First-principles data

Q: What does HSE06 hybrid DFT give for anti-K2NiF4-type Ca$_{4}$As$_{2}$O?
A: The calculated band gap is 1.99 eV.